Calculated properties

Mo4S5SeTe2 [Pm, No. 6], neutral lithium interstitial (Li_i), 24 atoms/cell
functional: MVS
theoretical widest gap near the Fermi level: 0.666 eV
theoretical gap between filled and empty levels: 0.000 eV

ScZrF6 [Fm-3m, No. 225], niobium incorporated on the zirconium sublattice (Nb_Zr), sublattice concentration 1/4
functional: MACE-MPA-0 (machine-learned potential)
substitution energy: 2.75 eV

Zr3InN2 [P6_3/mmc, No. 194]
functional: GAM
density of states within about 0.4 eV of the Fermi level: 0.472 states/eV per atom

CrSCl [Pmmn, No. 59], 2D sheet, 1L
functional: r²SCAN+rVV10
mean distance to the nearest neighbour: 2.369 Å
height between the outermost atoms: 5.320 Å
lattice constant a: 3.423 Å
lattice constant b: 4.752 Å

IrRh2Pt [R-3m, No. 166], (11-20) facet, film thickness 12.2 Å
functional: r2SCAN meta-GGA
surface energy: 2.63 J/m2

Ti2Pt3Cu3 [R32, No. 155], zinc incorporated on the platinum sublattice (Zn_Pt), sublattice concentration 1/12
functional: r2SCAN meta-GGA
substitution energy: 0.98 eV

MnAl3 [Fmmm, No. 69]
functional: HSE06 hybrid DFT
density of states within about 0.4 eV of the Fermi level: 0.363 states/eV per atom
spin polarisation near the Fermi level: -12.48 %
largest spin moment on one atom: 4.009 μB

HfTiN [P3m1], C substituting for N, 1 in 9
functional: r2SCAN meta-GGA
density of states within about 0.4 eV of the Fermi level: 0.699 states/eV per atom

TiWN2 [P3m1, No. 156], neutral missing nitrogen atom (v_N) (next to 3 Ti and 1 W), 32 atoms/cell
functional: GGA-PBEsol
density of states within about 0.4 eV of the Fermi level: 0.577 states/eV per atom

Y5InSe4 [I4/m, No. 87], (001) facet, film thickness 8.7 Å
functional: GGA-PBEsol
surface energy: 0.66 J/m2

Ir2RhAl3 [P4/mmm], neutral Rh vacancy, 24-atom cell
functional: HSE06 hybrid DFT
density of states within about 0.4 eV of the Fermi level: 0.183 states/eV per atom

ZnSiO3 [R3m, No. 160], (11-20) facet, film thickness 11.0 Å
functional: r2SCAN meta-GGA
ionization energy: 7.13 eV